We ran r2SCAN ΔSCF on r2SCAN+rVV10 geometries on a C atom (in a molecule with no bond to the surface; bonded to 2 H, C and S) of intact adsorbed BuSH on α-cristobalite SiO2(101) with 4.9 Q³ silanols/nm² (coverage 0.61 per nm²) (remark: not checked against measurements) and found that its core-level C 1s binding-energy shift (relative to C bonded to 2 H, C and S in gaseous BuSH) is -0.29 eV, its initial-state part of the C 1s shift (relative to C bonded to 2 H, C and S in gaseous BuSH) is 0.45 eV and its final-state (screening) part of the C 1s shift (relative to C bonded to 2 H, C and S in gaseous BuSH) is -0.74 eV.

When gaseous SeOF (name: fluorooxoselenium) is calculated with ωB97M-V//ωB97X-D3(BJ), the EA_adiab is 1.76 eV.

When the addition reaction Ir(acac)(g) + H2O(g) → IrH(acac)(OH)(g) (acac: acetylacetonate) is calculated with transition-state theory with Eckart tunneling on CCSD(T)//ωB97X-D3(BJ) (remark: the same calculation in ωB97M-V missed its lab check on rates; in ωB97M-V at 300 °C it's limited by collisions, so only an upper bound; overstated, as the saddle lies below the reactants; may be far slower at low pressure; its basis overbinds saddles with such heavy atoms, so the barrier is probably too low), the log10(k_∞/cm³ molecule⁻¹ s⁻¹) at 100 °C is -9.3, the log10(k_∞/cm³ molecule⁻¹ s⁻¹) at 200 °C is -9.2, the log10(k_∞/cm³ molecule⁻¹ s⁻¹) at 300 °C is -9.2 and the log10(k_∞/cm³ molecule⁻¹ s⁻¹) at 400 °C is -9.3.

When the reaction GaCl3(g) → GaCl2* + Cl* (dissociative adsorption; the two halves go to the two atoms of one dimer) at whichever two nearby dimer atoms give the lowest path (bare Si and bare Si) on clean Si(001)-2×1 (2.36 nm² cell) is calculated with rev-vdW-DF2//r2SCAN+rVV10 (remark: not checked against measurements), the E_rxn (product vs. separated reactants) is -2.81 eV.

We ran ωB97X-D3(BJ) on gaseous MoO2Cl(OiPr)⁻ (doublet, anion of: chloro(isopropoxo)dioxomolybdenum) and found that its largest O–Mo–O bond angle is 116 degrees.

When gaseous NO3⁻ (anion of: the neutral radical of the nitrato ligand) is calculated with ωB97M-V//ωB97X-D3(BJ), the spin multiplicity of the ground state is 1.

We ran HSE06 + Boltzmann transport with a constant mean free path on orthorhombic La3Ni3Zn in Cmcm (r2SCAN structure, axes a < b < c) (remark: the same calculation in r2SCAN missed its lab check) and found that its apparent Hall density at T = 295 K based on the magnitude of the average R_H is 2.80 ×10²² cm⁻³ and its Hall mobility per nm of mean free path at 295 K is 1.10 cm²/Vs.

We ran RPBE + transition-state theory with r2SCAN vibrations on the Sc vacancy on Sc/Si-terminated CrB-type ScSi(010) (ideal cut, lowest-energy termination) (remark: the same calculation in r2SCAN missed its lab check on pure metals' adatoms) and found that its log10 of the defect diffusivity along [001] in cm²/s at 300 °C is -26.0, its log10 of the surface mass-transport diffusivity δD (cm³/s) at 100 °C along [001], stoichiometric crystal is -53.9, its log10 of the surface mass-transport diffusivity δD (cm³/s) at 300 °C along [001], stoichiometric crystal is -38.2 and its log10 of the surface mass-transport diffusivity δD (cm³/s) at 400 °C along [001], stoichiometric crystal is -33.9.

We ran r2SCAN+rVV10 on free-standing GaS monolayer with an S adatom (remark: the same atoms are lower as another defect; not checked against measurements) and found that its binding energy of the free neutral atom to the sheet (positive if bound) is 1.56 eV.

When the reaction Ir(CH3C(O)CHC(CH2)O)(acac)* → Ir(acac)* + CH3C(O)CHC(CH2)O* on Si-terminated IrSi(011) (axes b < a < c) (acac: acetylacetonate) is calculated with RPBE//rev-vdW-DF2 (remark: this method puts whole depositions too far uphill), the ΔE_rxn (species adsorbed separately) is -0.72 eV.

We ran PBEsol + transition-state theory with r2SCAN vibrations on a single hafnium atom adsorbed on the Hf/Si-terminated (001) facet of HfSi2 in the C49 structure (ideal cut) (remark: the same calculation in r2SCAN missed its lab check on pure metals' adatoms; its lowest form is Hf on Si's site plus Si adatom; a lower path may exist; uses lower magnetic states in which it wasn't relaxed; this ideal face wouldn't be stable in equilibrium) and found that its log10 of the defect diffusivity along [100] in cm²/s at 300 °C is -14.0, its log10 of the surface mass-transport diffusivity δD (cm³/s) at 100 °C along [100], stoichiometric crystal is -55.3, its log10 of the surface mass-transport diffusivity δD (cm³/s) at 300 °C along [100], stoichiometric crystal is -39.2 and its log10 of the surface mass-transport diffusivity δD (cm³/s) at 400 °C along [100], stoichiometric crystal is -34.8.

When the reaction [C4H10O3P]H* + Hf(NEtMe)4 → [C4H10O3P]Hf(NEtMe)3* + HNEtMe (Hf(NEtMe)4 = tetrakis(ethylmethylamido)hafnium) at a full inhibitor layer of butylphosphonic acid (bound by BuPO3H2 → PC4H10O3* + ½ H2; 5.7 per nm²), less one molecule per cell, on Ru(0001) (clean surface) (1.57 nm² cell, gas at 10 Pa) is calculated with transition-state theory on r2SCAN+rVV10 (remark: not checked against measurements; a chelated product may be lower; a higher saddle may lie on the way; a product has no bond to the surface, and might desorb; from a constrained structure, not a true saddle; the reference layer relaxed to a lower form; with estimated vibrations), the common logarithm of the rate coefficient for the reverse process (per second) at 250 °C is -11.8.

When aqueous-phase Si–C bond cleavage by H2O in Si(OH)3-CH2SiH3 (SiC or SiCO cluster model) (no further explicit waters, etchant at 1 mol/L, direct path with no adduct) is calculated with r2SCAN-D4/SMD//B3LYP-D4 (remark: this method missed its lab check), the Gibbs free energy barrier at 25 °C (largest rise from the reactants or any preceding minimum) is 187.2 kJ/mol and the per-bond log10 TST rate (rate in s⁻¹) in water alone at T = 25 °C is -20.0.

When gaseous Mn(OH) (name: hydroxomanganese) is calculated with ωB97M-V without VV10//ωB97X-D3(BJ), the permanent dipole moment is 0.99 D.

We ran PBEsol on a single Sn adatom on Cu(111) (unreacted with the surface) (remark: the same calculation in r2SCAN+rVV10 missed its lab check; the program warned about an electronic state) and found that its single-atom adsorption strength relative to the gas-phase atom (higher = more strongly bound) is 3.71 eV.

We ran RPBE on r2SCAN+rVV10 geometries on isolated Hf atom on free-standing monolayer h-BN with a four-atom hole (one N and its 3 neighbours) passivated by one H on each of its 6 rim atoms (remark: the same calculation in r2SCAN+rVV10 missed its lab check; a lower state that displaces an atom of the sheet isn't counted) and found that its E_sheet + E_free atom − E_sheet+atom at the most stable site is 0.26 eV and its energy of the most strongly bound site measured from the adatom state on the pristine sheet is -0.14 eV.